Simulation summary

GGA-PBEsol predicts that Zr2CN in P63/mmc has a total magnetic moment per atom of 0.00 μB/atom.

DD-RSH-CAM predicts that wurtzite AlP has a calculated band gap of 2.87 eV. Experimentally, AlP (zincblende, F-43m) has a band gap of 2.41 eV (298 K, indirect).

r²SCAN gives monoclinic Pb4Sn2SbAsO13(110) surface in No. 5 (remark: perhaps lowered by a distortion) a surface energy σ of 0.77 J/m^2.

Boltzmann equation in r2SCAN gives cubic AcHO in No. 216 (temperature: 300) a mean phonon thermal conductivity at 300 K calculated with the r2SCAN functional of 22.6 W/m-K, a lowest directional κ_L at 300 K (r2SCAN, phonon BTE) of 22.64 W/m-K, a lattice thermal conductivity anisotropy ratio κ_max/κ_min at 300 K (BTE, r2SCAN) of 1.00, an average frequency-normalised phonon linewidth at 300 K (Boltzmann transport, r2SCAN) of 2.09 % and a r2SCAN BTE coherent share of κ_lat at 300 K of 0.48 %.